First-principles data

compound & symmetry & system & functional & remark & result & experiment \\
\hline
rhombohedral Ti$_2$TaMo$_2$ & No. 166 & - & hybrid DFT (HSE06) & - & average DOS within approximately ±0.4 eV of the Fermi level 0.793 states/eV per atom & - \\
cubic Au$_4$In$_7$Bi & No. 215 & Zn incorporated on the In sublattice (ZnIn) (site 1 of 3), substituted fraction x = 1/14 & r2SCAN+SOC & - & average DOS within approximately ±0.4 eV of the Fermi level 0.328 states/eV per atom & - \\
TiW2 & I4/mmm & neutral W-on-Ti antisite, 27-atom cell & DFT (PBEsol) & - & average DOS within approximately ±0.4 eV of the Fermi level 0.872 states/eV per atom & - \\
orthorhombic Zr$_2$PdSi$_2$ & No. 71 & neutral Pd vacancy (VPd), 35-atom host supercell & DFT (r2SCAN) & - & average DOS within approximately ±0.4 eV of the Fermi level 0.591 states/eV per atom & - \\
Au7In3 & P-3c1 & Pd substituting for Au (next to 7 Au and 3 In), 1 in 42 & DFT (r2SCAN) & - & average DOS within approximately ±0.4 eV of the Fermi level 0.237 states/eV per atom & - \\
L12 FePt$_3$ & No. 221 & - & r2SCAN+rVV10 & not the ground state & average DOS within approximately ±0.4 eV of the Fermi level 0.792 states/eV per atom; spin polarization near the Fermi level -33.45 %; maximum local spin moment 3.578 μ_B & ordered moment 3.3 μB (Cu3Au type, for Fe, 0 K, saturation moment) \\
orthorhombic Mo$_2$Ir$_3$B$_5$ & No. 44 & neutral C interstitial defect ($\mathrm{C_{i}}$), 50-atom host supercell & rev-vdW-DF2 & - & average DOS within approximately ±0.4 eV of the Fermi level 0.406 states/eV per atom & - \\
orthorhombic MnNi$_5$Zn$_6$ & No. 71 & - & DFT (PBEsol) & - & average DOS within approximately ±0.4 eV of the Fermi level 0.441 states/eV per atom; spin polarization near the Fermi level -21.56 %; Voigt–Reuss–Hill shear modulus 63.48 GPa; E$_{VRH}$ 168.2 GPa; maximum local spin moment 3.196 μ_B; Hill-averaged Poisson ratio 0.325 & - \\
ZrRuRh2 & P4/mmm & - & mBEEF & - & average DOS within approximately ±0.4 eV of the Fermi level 0.939 states/eV per atom & - \\
Hf3Zr4N7 & R3 & C substituting for N (site 2 of 3), 1 in 14 & OFR2 & - & average DOS within approximately ±0.4 eV of the Fermi level 0.324 states/eV per atom & - \\
SrCaIr2Si2 & P4mm & neutral Si vacancy (site 1 of 2), 24-atom cell & HISS & - & average DOS within approximately ±0.4 eV of the Fermi level 0.371 states/eV per atom & - \\
cubic Mg$_2$VO$_4$ & No. 227 & Nb incorporated on the Mg sublattice ($\mathrm{Nb_{Mg}}$), substituted fraction x = 1/8 & HISS & - & average DOS within approximately ±0.4 eV of the Fermi level 0.089 states/eV per atom; spin polarization near the Fermi level 100 %; total spin moment per cell 7 μ_B; maximum local spin moment 1.580 μ_B & - \\
tetragonal CaSi$_3$ & No. 139 & Mg incorporated on the Ca sublattice (MgCa) (17-fold site), substituted fraction x = 1/16 & r2SCAN+rVV10 & - & average DOS within approximately ±0.4 eV of the Fermi level 0.325 states/eV per atom & - \\
cubic Ba$_2$NbMoO$_6$ & No. 225 & Cr incorporated on the Mo sublattice (CrMo), substituted fraction x = 1/4 & r2SCAN+rVV10 & - & average DOS within approximately ±0.4 eV of the Fermi level 0.118 states/eV per atom; spin polarization near the Fermi level 16.70 %; total spin moment per cell 11.58 μ_B; maximum local spin moment 2.560 μ_B & - \\
tetragonal Ba$_3$Nb$_2$O$_7$ & No. 139 & Ta incorporated on the Nb sublattice (TaNb), substituted fraction x = 1/4 & DFT (r2SCAN) & - & average DOS within approximately ±0.4 eV of the Fermi level 0.253 states/eV per atom & - \\
tetragonal La$_2$Mg$_5$Si$_3$ & No. 99 & - & DFT (r2SCAN) & - & average DOS within approximately ±0.4 eV of the Fermi level 0.377 states/eV per atom & - \\